First-principles data

Task: estimate the DFT-r2SCAN result for Ca3MgZn3 (P21/m).
Answer: colour CIELAB (L*) 88, colour CIELAB (a*) -1, colour CIELAB (b*) 5 and colour CIELAB (C*) 5

Task: estimate the DFT-r2SCAN result for tetragonal ZrCu4Al8 (I4/mmm, tetragonal).
Answer: colour CIELAB (L*) 82, colour CIELAB (a*) -1, colour CIELAB (b*) 1 and colour CIELAB (C*) 2

Q: What does DFT-r2SCAN give for ErIrGe2 (Immm)?
A: The colour CIELAB (L*) is 72, the colour CIELAB (a*) is 0.00, the colour CIELAB (b*) is 0.00 and the colour CIELAB (C*) is 1.

Task: estimate the DFT-r2SCAN result for Ca2Ag5Al5 (Pmmm).
Answer: colour CIELAB (L*) 80, colour CIELAB (a*) -1, colour CIELAB (b*) -1 and colour CIELAB (C*) 2